DFT results

DFT-r2SCAN predicts that orthorhombic tungsten phosphide has a ΔHf of -0.4 eV per atom.
MS2 gives BSiSbN4 (space group R3) (remark: doubtful: it includes the strain energy of another functional's geometry) a ΔHf of -0.3 eV per atom.
DFT-HSE06 predicts that TaTiGe2Si2 (space group F222, orthorhombic) has a ΔHf of -0.4 eV per atom.
vdW-DF2 predicts that Ta4Zr4SiGe3 (space group Pm, monoclinic) (remark: doubtful: it includes the strain energy of another functional's geometry) has a ΔHf of -0.4 eV per atom.
DFT-r2SCAN predicts that Ag2Co3Mo2 (space group R3m, rhombohedral) has a ΔHf of 0.4 eV per atom.
DFT-r2SCAN predicts that Sc4ZnMgSe8 (space group F-43m, cubic) has a ΔHf of -1.7 eV per atom.
DFT-HSE06 gives Sr2ZrSnO6 (space group Fm-3m) (remark: doubtful: it includes the strain energy of another functional's geometry) a ΔHf of -2.8 eV per atom.
PET-OMat-S (machine-learned potential) gives Al9NiRu2Nb4 (space group P4mm, tetragonal) a ΔHf of -0.3 eV per atom.
SCAN predicts that SnAuAs (space group C2, monoclinic) (remark: doubtful: it includes the strain energy of another functional's geometry) has a ΔHf of -0.2 eV per atom.
DFT-HSE06 predicts that MoSbF6 (space group R-3) (remark: doubtful: it relaxed to a cell whose proportions differ from the given one's by over 8%) has a ΔHf of -2.4 eV per atom.
RPA@r2SCAN gives Zn2SrO3 (space group Immm, orthorhombic) (remark: doubtful: it includes the strain energy of another functional's geometry) a ΔHf of -2.1 eV per atom.
PET-OMAD-S (machine-learned potential) predicts that Sr4GeSeCl2 (space group P2/m) has a ΔHf of -1.6 eV per atom.
PET-OMat-S (machine-learned potential) gives SnV2WS8 (space group P2/m, monoclinic) (remark: doubtful: it includes the strain energy of another functional's geometry) a ΔHf of -0.6 eV per atom.
DFT-PBEsol gives ZnNiPtTi (space group I-4m2, tetragonal) a ΔHf of -0.6 eV per atom.
DFT-PBEsol predicts that RuRb2I6 (space group Fm-3m, cubic) has a ΔHf of -0.9 eV per atom.
optPBE-vdW predicts that As2S2Te (space group R3m) has a ΔHf of -0.1 eV per atom.
DFT-r2SCAN gives NdSH (space group P4/nmm, tetragonal) a ΔHf of -1.7 eV per atom.
r2SCAN+D3(BJ) gives GaCdCuS3 (space group Cc, monoclinic) (ordering with P1 symmetry, 71% of pairs unlike) a ΔHf of -0.8 eV per atom.
DFT-PBEsol gives TaPdNi2 (space group P4/mmm) a ΔHf of -0.2 eV per atom.
PET-MAD-S 1.6 (machine-learned potential) predicts that Y4PtGa3 (space group Imm2) has a ΔHf of -0.9 eV per atom.
rev-vdW-DF2 gives GeBi4Se7 (space group P-3m1, trigonal) a ΔHf of -0.4 eV per atom.
mBEEF predicts that Al2Co3Si (space group P4/mmm, tetragonal) (ferromagnetic) (remark: doubtful: it includes the strain energy of another functional's geometry) has a ΔHf of -0.7 eV per atom.
MACE-MPA-0 (machine-learned potential) gives CuAsS2 (space group R3m, rhombohedral) a ΔHf of 0.0 eV per atom.
DFT-r2SCAN predicts that ZrGe (zirconium monogermanide) (space group P6_3/mmc, hexagonal) (starting model isostructural with NiAs) has a ΔHf of -0.7 eV per atom.